At the r2SCAN+rVV10 level, Na(110) deposited on Ta2Si(112) (CuAl2 type) shows a work of separation (WoS) of 1.37 J m⁻², an interfacial work of adhesion (bounded above by 2γ of the metal) of 0.53 J m⁻², a contact angle θ of 0 deg and an interface spacing of 2.29 Å.
According to r2SCAN, Ni2Si on Si(111), with segregated Te has an interfacial energy of 1.04 J m⁻².
According to r2SCAN+rVV10 with HSE06 band edges, BaAu2P4(111) with a MgS(100) overlayer has a valence band offset (MgS relative to BaAu2P4) of -1.78 eV and a conduction band offset (MgS relative to BaAu2P4) of 1.29 eV.
At the r2SCAN+rVV10 level, CoPt(001) grown on BaNb7O9(001) shows a work of interfacial separation of 1.83 J m⁻², a minimum atom–atom distance between film and substrate of 2.62 Å and a Φ(CoPt) − Φ(BaNb7O9) of 2.19 eV.
According to HSE06+SOC, an AlAsSb (Sb content 93.75%)/In0.875Ga0.125As0.875P0.125 heterostructure (substrate: InAs(110)) has a conduction band offset (In0.875Ga0.125As0.875P0.125 relative to AlAs0.0625Sb0.9375) of -1.353 eV, a valence band offset (AlAs0.0625Sb0.9375 relative to In0.875Ga0.125As0.875P0.125) of 0.228 eV, a computed bandgap of AlAs0.0625Sb0.9375 of 1.426 eV and a computed bandgap of In0.875Ga0.125As0.875P0.125 of 0.301 eV.
At the r2SCAN+rVV10 with HSE06 band edges level, monolayer α-In2Se3 (octahedral In down) on Bi(0001) (remark: this method failed a lab check: a barrier's change between two contacts, against spectra) shows an Ec − EF at the interface of -0.421 eV and an EF − Ev at the interface of 1.959 eV.
According to r2SCAN, V3Be on amorphous HfO2 (remark: a learned potential made the glass; this method failed a lab check: effective work function on HfO₂) has a Φm,eff of 3.810 eV.
According to r2SCAN+rVV10 with HSE06 band edges, ZrRu(110)/CuRhO2(10-14) (remark: this method failed a lab check: a barrier's change between two metals on one substrate) has an Ec − EF at the interface of 1.06 eV and an EF − Ev at the interface of 1.23 eV.
At the r2SCAN+rVV10 level, tetragonal YSi2(103) grown on LaNbO4(010) shows a minimum atom–atom distance between film and substrate of 1.69 Å and an interface dipole potential step ΔV of 0.97 eV.
At the r2SCAN+rVV10 with HSE06 band edges level, RuSe2(100) with a CdZnTe2(001) [zincblende (100)] overlayer shows a valence band offset (CdZnTe2 relative to RuSe2) of 0.36 eV and a conduction band offset (CdZnTe2 relative to RuSe2) of 0.67 eV.
At the HSE06 level, F-43m CdS(100) on F-43m CuI(100), fit 2 (remark: not checked against measurements) shows a valence band offset (CdS relative to CuI) of -1.83 eV and a conduction band offset (CdS relative to CuI) of -2.27 eV.
At the r2SCAN+rVV10 level, AlGaAs2(100) [zincblende (110)] with an AlAs(110) overlayer (remark: not checked against measurements) shows a valence band offset (AlAs relative to AlGaAs2) of -0.26 eV and a conduction band offset (AlAs relative to AlGaAs2) of 0.04 eV.
At the r2SCAN+rVV10 with HSE06 band edges level, single-layer ZrSe2 contacted by Ag(111) (remark: this method failed a lab check: a barrier's change between two contacts, against spectra) shows an Ec − EF at the interface of 0.212 eV and an EF − Ev at the interface of 0.83 eV.
At the HSE06+SOC level, an In0.25Ga0.75As0.1875P0.8125/InAlP (In content 62.5%) heterostructure (substrate: GaAs(001)) shows a conduction band offset (In0.625Al0.375P relative to In0.25Ga0.75As0.1875P0.8125) of 0.078 eV, a valence band offset (In0.25Ga0.75As0.1875P0.8125 relative to In0.625Al0.375P) of 0.282 eV, a computed bandgap of In0.25Ga0.75As0.1875P0.8125 of 1.826 eV and a computed bandgap of In0.625Al0.375P of 2.185 eV.
At the r2SCAN+rVV10 with HSE06 band edges level, RuAl(110) deposited on LiCl(001) (rock salt type) shows an Ec − EF at the interface of 3.67 eV.
At the r2SCAN+rVV10 level, Au(001) deposited on ZrO2(−111) (baddeleyite structure) (remark: this method failed a lab check: a work of adhesion's change between two substrates) shows a work of separation (WoS) of 0.83 J m⁻², an interfacial work of adhesion (bounded above by 2γ of the metal) of 0.83 J m⁻² and a contact angle θ of 114 deg.